Formula, Symmetry, Theory, Atomic volume [Å³ per atom]
Li3Ni2RhO6, "C2/m, monoclinic", r²SCAN, 8.7